First-principles data

* AlB2-type NbB2 [P6/mmm]: DFT (r2SCAN) average volume per atom 9 A^3/atom
* tetragonal Bi6GaIn5 [P-4m2], -1.5% biaxial strain in the (100) plane: PET-OMAD-S (machine-learned potential) average volume per atom 28 A^3/atom
* cubic LaCs3Br6 [Fm-3m], on the lattice of Cs3YBr6: DFT (r2SCAN) (remark: doubtful) harmonic average of the effective mass of holes over crystal directions 2.405 m₀
* rutile VO2 [P42/mnm]: DFT (PBE) magnetization M 0.3 μB per atom
* dhcp Co: DFT (PBE) ρ_calc 9.017 g/cm3, nearest-neighbor distance averaged over all atoms 2.479 angstrom, a 2.491 angstrom, c lattice constant 8.078 angstrom, mean distance d_avg of the 12 nearest atoms from the Co site 2.485 angstrom; vs expt.: Co (hcp, P63/mmc): density = 8.86 g/cm³ (293 K)
* HfTa2W2C5 [Imm2]: SevenNet-l3i5 (machine-learned potential) lowest optical phonon frequency at Γ (imaginary shown as negative) -77.70 cm⁻¹
* NbReSe4 [P-6m2]: PBE+D3(BJ) formation energy per atom -0.5 eV atom⁻¹
* Sc5AlN6 [R32]: DFT-LDA electron effective mass 0.43 m₀
* rhombohedral Lu2YScO6 [R32], at 4.5 GPa: DFT (PBE) calculated smallest direct gap 3.009 eV
* cubic PdFe3N [Pm-3m]: SevenNet-0 (machine-learned potential) compression modulus 229 GPa
* rhombohedral AlBSb2 [R3m]: DFT (PBE) average volume per atom 24 A^3/atom
* orthorhombic CoVSi [Pnma], +1.5% biaxial strain in the (001) plane: DFT (PBEsol) (remark: doubtful: the average over energy may be far from the value at the Fermi level itself, and can even change the other way) density of states within about 0.4 eV of the Fermi energy 0.766 states/eV per atom
* orthorhombic TiHfN [Pmn21], +1.6% uniaxial strain along [010]: DFT (PBE) density of states within about 0.2 eV of the Fermi energy 0.480 states/eV per atom
* tetragonal TiCa2GeN4 [I-4], -2% biaxial strain in the (001) plane: DFT (PBE) (remark: doubtful) harmonic average of the effective mass of holes over crystal directions 2.328 m₀
* hexagonal BaSe [P63/mmc], at 0.5 GPa, started as P63/mmc: GW (G₀W₀@LDA) calculated band-gap energy 2.5 eV; vs expt.: BaSe (Fm-3m) at ambient pressure: band gap = 3.7 eV
* H2FeO2, nanosheet, -0.5% biaxial strain in its plane: DFT-LDA magnetization M 0.8 μB per atom
* MnTe2 [P63/mmc]: PET-OMat-S (machine-learned potential) (remark: doubtful: it includes the strain energy of another functional's geometry) energy difference ΔE with respect to the Pa-3 phase 4.49 meV per atom
* trigonal AlRhIr [P3m1]: MACE-MPA-0 (machine-learned potential) compression modulus 222 GPa
* SnC3Si [R3m]: DFT (PBE) calculated band-gap energy 0.3 eV
* hexagonal WSi2: DFT (PBEsol) C44 144.9 GPa
* trigonal MoWS3Te [P3m1], -3% biaxial strain in the (0001) plane: DFT-LDA electron effective mass 0.47 m₀
* B1 LaN, +1.5% shear strain between [110] and [001]: DFT (r2SCAN) nearest-neighbor distance averaged over all atoms 2.650 angstrom, distance from nitrogen to the closest atom in its first coordination shell 2.650 angstrom, maximum first-shell bond length around nitrogen 2.650 angstrom
* CoRhAl2 [P4/mmm]: DFT (PBEsol) ρ_calc 7.293 g/cm3, nearest-neighbor distance averaged over all atoms 2.518 angstrom, a 4.103 angstrom, c lattice constant 2.918 angstrom, mean distance d_avg of the 8 nearest atoms from the Co site 2.518 angstrom
* MgYLuO4 [I4mm]: DFT (PBEsol) ρ_calc 7.272 g/cm3, nearest-neighbor distance averaged over all atoms 1.998 angstrom, a 3.733 angstrom, c lattice constant 11.54 angstrom, mean distance between the Y site and its first-shell neighbors 2.101 angstrom